Computed values

Q: What does hybrid DFT (HSE06) give for HfSn4O10 (space group #65)?
A: The calculated band gap Eg is 3.08 eV.

Task: estimate the r²SCAN0 result for Ba26MgO27 (space group #225).
Answer: calculated band gap Eg 4.24 eV

Task: estimate the r²SCAN+rVV10 result for Sc31As10S30 (space group #2).
Answer: bulk modulus B0 57 GPa

Task: estimate the HSE06 with spin-orbit coupling where it matters, over all directions result for ZnRe2N4 (space group #194) (carriers: electrons).
Answer: conduction-band effective mass 0.39 m₀

Q: What does DFT (r2SCAN) give for RbHf2NbN4 (space group P63mc)?
A: The ΔHf is -1.39 eV atom⁻¹.

Q: What does DFT (r2SCAN) give for Ga2TaSbO8 (space group #44)?
A: The magnetization M is 0.00 μB/atom.

Q: What does DFT (r2SCAN) give for CdInAlSnN4 (space group I-4)?
A: The ΔHf is -0.34 eV atom⁻¹.

Q: What does r²SCAN+U give for LiGdMg2Mo6O16 (space group #156)?
A: The D_calc is 5.32 g/cm^3 and the energy above the lowest-energy combination of other phases is 89 meV per atom.

Q: What does DFT (LDA) give for the (0001) surface of Hf6Ta3Sn4C6 (space group #164)?
A: The surface energy γ is 0.70 J/m^2.

Q: What does QSGW give for MgSnAs2 (space group #115)?
A: The minimum direct band gap (QSGW) is 1.05 eV.

Q: What does r²SCAN+rVV10 give for Zn3Te4 (space group C2/c)?
A: The mean atomic volume is 29.5 Å³/atom.

Q: What does r²SCAN+rVV10 give for MgScO(BO3) (space group Pnma)?
A: The magnetization M is 0.00 μB/atom.